Q: What does HSE06-D3//r2SCAN+rVV10 give for adsorption structure of AsH3 on bare, non-hydroxylated β-Si3N4(0001) (coverage 0.67 per nm², reacted: split into AsH (on N and Si), H (on Si) and H (on N), 2 As-H bonds opened) (remark: not checked against measurements; the surface is metastable, as it has a lower form; other products may be lower)?
A: The reaction energy for chemisorption from the gas, with reaction at the surface (negative = exothermic) is -3.97 eV.

Q: What does G0W0@ωB97X-D3(BJ)//ωB97X-D3(BJ) give for gaseous Te(tBu)F (name: (tert-butyl)fluorotellurium) (remark: not checked against measurements)?
A: The binding energy of occupied level 2, counted from the highest, with levels of like energy grouped is 10.2 eV, the binding energy of occupied level 3, counted from the highest, with levels of like energy grouped is 12.4 eV, the binding energy of occupied level 4, counted from the highest, with levels of like energy grouped is 13.5 eV, the binding energy of occupied level 5, counted from the highest, with levels of like energy grouped is 13.9 eV, the binding energy of occupied level 6, counted from the highest, with levels of like energy grouped is 13.9 eV and the binding energy of occupied level 7, counted from the highest, with levels of like energy grouped is 14.1 eV.

Q: What does HISS give for V_O in a-In-W-O (In:W = 14:1) (Fermi level at the conduction band edge, relative to ½O2) (remark: a learned potential made the glass; not checked against measurements; single trapped electrons weren't searched, and may be lower in hybrids; some of its traps are shallow in r2SCAN, and may ionise in a larger cell; at some sites another trap is over 1 eV lower)?
A: The σ of the defect formation energy E^f over all sampled sites for q = 0 is 0.84 eV.

Task: estimate the ωB97X-D3(BJ) result for gaseous Ru(Si(OSiH3)3)(dmbd)(CH3)(CO)2 (dmbd: 2,3-dimethylbutadiene).
Answer: electric dipole moment 4.96 D

Task: estimate the GGA-PBEsol result for grain boundary diffusion of F in bcc Mo along the Σ3(112)[1-10] symmetric tilt boundary (remark: the same calculation in r2SCAN missed its lab check).
Answer: solute segregation energy from the preferred site in bulk molybdenum (negative for binding) -0.82 eV

Q: What does HSE give for substitutional silicon (Si_Ga) near the interface in an amorphous Al2O3-on-InGaZnO4 stack, both layers amorphous (a-InGaZnO4 side, 0.3 Å from interface 2, site with 5 O nearest neighbors) (remark: one site in one model; a metastable level; the glass itself may hold the carrier; not converged with the cell's size; this method missed its lab check)?
A: The defect level (+2/+1) above EV of a-InGaZnO4 is 0.92 eV, the depth of the (+2/+1) defect level below the conduction band edge of amorphous InGaZnO4 is 1.71 eV, the defect level (+2/+1) above EV of a-Al2O3 is 0.79 eV and the depth of the (+2/+1) defect level below the conduction band edge of amorphous Al2O3 is 4.65 eV.

Q: What does DD-r2SCAN give for the (As_{N} + N_{i}) complex in wurtzite GaN (P63mc) (net spin moment: 0 μB for charge +3, 1 μB for charge +2) (remark: it has rearranged away from the named sites; one charge is never the lowest (negative U); such values missed their lab check)?
A: The E_abs for electron photoemission to the conduction band from q = +2 (vertical) is 3.63 eV and the photon energy of vertical emission on hole capture at charge +2, if radiative is 0.06 eV.

Q: What does r²SCAN give for interstitial Ca at the 30° Shockley partial in Si (Fd-3m) (Burgers vector 1/6⟨112⟩, line along ⟨110⟩, glide plane (111), core structure: glide set, with its core atoms paired along the line, one defect per 15.4 Å of line)?
A: The dNN(Ca) at the dislocation core, q = +2 is 2.80 angstrom, the Löwdin charge on Ca at the dislocation core in charge state +2 is 1.77 e, the distance r from the core center, most stable site, charge state +2 is 0.9 angstrom and the excess Voronoi volume of its most stable site in the clean dislocation core, for charge state +2 is 3.1 %.